DFT results

ordered MgS₀.₅Te₀.₅ in P3m1, -2% biaxial strain in the (11-20) plane by SCAN -> computed smallest direct gap 2.043 eV
Sc₂GeSiO₇ in Cm by DFT-HSE06 -> computed smallest direct gap 6.513 eV